Calculated properties

Ti3Ga in Pm-3m, (111) surface, 6.9 Å film by WC → DOS within ~0.2 eV of EF 1.928 states/eV per atom
Al5Se8 in F-43m, (001) slab, film 10.4 angstroms in thickness by LDA (remark: doubtful: it includes the strain energy of another functional's geometry) → surface energy 0.3 J/m^2